(0 0 1)-oriented Sn4Ni3 surface (C2/m), 5.0 Å film by PBEsol -> electronic DOS in a window of about ±0.2 eV centered on the Fermi energy 0.711 states/eV per atom
hcp Al (P63/mmc), (0001) surface, 4.7 Å film by WC (remark: doubtful) -> electronic DOS in a window of about ±0.2 eV centered on the Fermi energy 0.604 states/eV per atom
BiAs, (100) film, about 11 Å thick, with Sb for the outermost As by PBE+D3(BJ) (remark: doubtful) -> electronic DOS in a window of about ±0.2 eV centered on the Fermi energy 0.115 states/eV per atom
Sn2CuAg3 (Immm) by PBEsol -> electronic DOS in a window of about ±0.2 eV centered on the Fermi energy 0.339 states/eV per atom
NbO (niobium(II) oxide) (Pm-3m) by PBE -> electronic DOS in a window of about ±0.2 eV centered on the Fermi energy 0.378 states/eV per atom
(1 0 0)-oriented RuSrBaO4 surface (I4mm), 3.9 Å film by PBEsol -> electronic DOS in a window of about ±0.2 eV centered on the Fermi energy 0.700 states/eV per atom
(1 1 0)-oriented B2 ruthenium monoaluminide surface (Pm-3m), 10.5 Å film by PBE -> electronic DOS in a window of about ±0.2 eV centered on the Fermi energy 0.956 states/eV per atom
(1 0 0)-oriented monoclinic tungsten diphosphide surface, 14.8 Å film by PBEsol -> electronic DOS in a window of about ±0.2 eV centered on the Fermi energy 0.413 states/eV per atom
(0001)-oriented 4H-metallic silver surface, 4.7 Å film by LDA -> electronic DOS in a window of about ±0.2 eV centered on the Fermi energy 0.300 states/eV per atom
(0 0 1)-oriented rock-salt hafnium(III) nitride surface (Fm-3m), 11.2 Å film by PBEsol -> electronic DOS in a window of about ±0.2 eV centered on the Fermi energy 0.317 states/eV per atom
(1 0 0)-oriented MnKP surface (P4/nmm), 9.5 Å film by PBE (remark: not the ground state) -> electronic DOS in a window of about ±0.2 eV centered on the Fermi energy 0.602 states/eV per atom, spin polarization P close to the Fermi level -20.45 %, largest local magnetic moment (spin contribution) 2.797 Bohr magnetons
(1 0 0)-oriented Ni2LaAs2 surface (P4/nmm), 6.3 Å film by PBE -> electronic DOS in a window of about ±0.2 eV centered on the Fermi energy 0.623 states/eV per atom
(1 1 1)-oriented In3La surface (Pm-3m), 8.3 Å film by vdW-DF-C09 -> electronic DOS in a window of about ±0.2 eV centered on the Fermi energy 0.942 states/eV per atom
SrPd2As2 (P4/nmm) by optB86b-vdW -> electronic DOS in a window of about ±0.2 eV centered on the Fermi energy 0.530 states/eV per atom
Co3Fe (Pmmm) by LDA (VWN) -> electronic DOS in a window of about ±0.2 eV centered on the Fermi energy 1.165 states/eV per atom, spin polarization P close to the Fermi level -37.88 %, largest local magnetic moment (spin contribution) 2.393 Bohr magnetons
(0001)-oriented hcp copper surface, 4.1 Å film by PBEsol -> electronic DOS in a window of about ±0.2 eV centered on the Fermi energy 0.351 states/eV per atom
TaP (tantalum monophosphide) (P-6m2) by PBE -> electronic DOS in a window of about ±0.2 eV centered on the Fermi energy 0.157 states/eV per atom
Sn2TiSe6 (C2/m), atomically thin sheet, 1 layer by LDA -> electronic DOS in a window of about ±0.2 eV centered on the Fermi energy 0.264 states/eV per atom
NbTaSe3 (P21/m) by RPBE -> electronic DOS in a window of about ±0.2 eV centered on the Fermi energy 0.442 states/eV per atom
(11-20)-oriented MoWN surface (R3m), 4.3 Å film by PBEsol -> electronic DOS in a window of about ±0.2 eV centered on the Fermi energy 0.797 states/eV per atom
(11-20)-oriented WVCN surface (R3m), 6.0 Å film by PBE -> electronic DOS in a window of about ±0.2 eV centered on the Fermi energy 0.505 states/eV per atom
Co2AsI (P-6m2) by PBEsol -> electronic DOS in a window of about ±0.2 eV centered on the Fermi energy 0.823 states/eV per atom, mean Fermi speed 2.879 10⁵ m/s
Cu2Zn (Cmcm), (001) surface, 5.5 Å film by PBEsol (remark: doubtful) -> electronic DOS in a window of about ±0.2 eV centered on the Fermi energy 0.279 states/eV per atom
PtNiGe (Pmmn), (100) surface, 4.2 Å film by r2SCAN (remark: doubtful) -> electronic DOS in a window of about ±0.2 eV centered on the Fermi energy 0.532 states/eV per atom
(10-10)-oriented ε-tantalum(III) nitride surface (P-62m), 12.0 Å film by PBE -> electronic DOS in a window of about ±0.2 eV centered on the Fermi energy 0.351 states/eV per atom
SnPd, (010) slab, about 8 Å thick, with Au for the outermost Pd by PBE -> electronic DOS in a window of about ±0.2 eV centered on the Fermi energy 0.412 states/eV per atom
(1 0 0)-oriented CoRu3 surface (Imm2), 4.0 Å film by PBE -> electronic DOS in a window of about ±0.2 eV centered on the Fermi energy 1.385 states/eV per atom, spin polarization P close to the Fermi level 2.72 %, largest local magnetic moment (spin contribution) 1.684 Bohr magnetons
(0 0 1)-oriented AgMg2 surface (I4/mmm), 5.0 Å film by WC (remark: doubtful: the k-mesh, or the interpolation on it, may be too coarse) -> electronic DOS in a window of about ±0.2 eV centered on the Fermi energy 0.446 states/eV per atom
CdLi, (111) slab, about 8 Å thick, with Zn for the outermost Cd by PBE -> electronic DOS in a window of about ±0.2 eV centered on the Fermi energy 0.470 states/eV per atom
(1 1 1)-oriented fcc gold surface, 7.1 Å film by PBE+D4 (remark: doubtful) -> electronic DOS in a window of about ±0.2 eV centered on the Fermi energy 0.309 states/eV per atom
Pt (Fm-3m), (001) surface, 15.7 Å film by PBEsol -> electronic DOS in a window of about ±0.2 eV centered on the Fermi energy 1.827 states/eV per atom
(10-10)-oriented PdCo surface (P63/mmc), 9.2 Å film by PBEsol -> electronic DOS in a window of about ±0.2 eV centered on the Fermi energy 1.176 states/eV per atom, spin polarization P close to the Fermi level -75.14 %, largest local magnetic moment (spin contribution) 1.959 Bohr magnetons